Computed values

the gas-phase dissociative electron attachment e⁻ + GaMe2(hfac) → GaMe2 + hfac⁻, hfac: hexafluoroacetylacetonato by ωB97M-V//ωB97X-D3(BJ) (remark: not checked against measurements) -> 0 K thermochemical limit for the reaction 0.88 eV
gas-phase dissociative electron attachment e⁻ + Mo(O)EtCl → MoEtCl + O⁻ by PBE0-D3(BJ)//ωB97X-D3(BJ) (remark: not checked against measurements; a ground state's spin is unsure) -> 0 K thermochemical limit for the reaction 4.63 eV
gas-phase dissociative ionization e⁻ + NiCp(OH) → NiCp + OH⁺ + 2 e⁻ by ωB97M-V//ωB97X-D3(BJ) (remark: not checked against measurements) -> 0 K thermochemical limit for the reaction 16.92 eV
gas-phase negative ion formation via e⁻ + CF₃NO → CF₂NO⁻ + F, parent molecule: trifluoronitrosomethane by ωB97M-V//ωB97X-D3(BJ) (remark: not checked against measurements) -> 0 K thermochemical limit for the reaction 2.26 eV
the gas-phase dissociative ionization e⁻ + Ga(PH3) → Ga + PH3⁺ + 2 e⁻ by PBE0-D3(BJ)//ωB97X-D3(BJ) (remark: not checked against measurements) -> 0 K thermochemical limit for the reaction 10.05 eV
the gas-phase dissociative electron attachment e⁻ + Pb(OH)3 → Pb(OH)2 + OH⁻ by PBE0-D3(BJ)//ωB97X-D3(BJ) (remark: not checked against measurements) -> 0 K thermochemical limit for the reaction -0.64 eV
gas-phase dissociative electron attachment e⁻ + toluene → Ph + CH3⁻ by CCSD(T)//ωB97X-D3(BJ) (remark: not checked against measurements) -> 0 K thermochemical limit for the reaction 4.33 eV
gas-phase ion-pair formation e⁻ + GeH3(NMe2) → GeH2(NMe2)⁺ + H⁻ + e⁻ by PBE0-D3(BJ)//ωB97X-D3(BJ) (remark: not checked against measurements) -> 0 K thermochemical limit for the reaction 9.11 eV